clinopyroxene CaMnSi2O6
functional: HSE06, on the structure from r2SCAN+U
electronic permittivity: 2.96

rhombohedral AlF3
functional: r2SCAN meta-GGA
electronic permittivity: 1.93
lowest optical vibration at Γ: 120 cm⁻¹
highest vibration at Γ, with the longitudinal shift: 805 cm⁻¹

Ba2CuF6 [Cmce, orthorhombic]
functional: HSE06, on the structure from r2SCAN+U+rVV10
electronic permittivity: 2.50

Ag3Ir5S9 [R-3, rhombohedral]
functional: HSE06 hybrid DFT
electronic permittivity: 10.52
lowest optical vibration at Γ: 17 cm⁻¹
highest vibration at Γ, with the longitudinal shift: 430 cm⁻¹

ordered WSe1.25S0.75 [R3m, rhombohedral]
functional: r2SCAN meta-GGA
electronic permittivity: 11.38

TiGeO4 [Pmmm, orthorhombic]
functional: r2SCAN meta-GGA
electronic permittivity: 5.48
lowest optical vibration at Γ: 20 cm⁻¹
highest vibration at Γ, with the longitudinal shift: 847 cm⁻¹
lowest polar vibration: 20 cm⁻¹

Li2Ti3Pd2AuAl3 [Imm2, orthorhombic]
functional: B3LYP
electronic permittivity: 22.36
lowest optical vibration at Γ: 94 cm⁻¹
highest vibration at Γ, with the longitudinal shift: 433 cm⁻¹

RhSiTe [P2_1/c, monoclinic]
functional: HSEsol
electronic permittivity: 17.69
lowest optical vibration at Γ: 93 cm⁻¹
highest vibration at Γ, with the longitudinal shift: 455 cm⁻¹